DFT results

Calculations on Hf2TiSe6 (space group No. 164) with LDA (remark: doubtful) yield a density of states within about 0.4 eV of the Fermi energy of 0.221 states/eV per atom.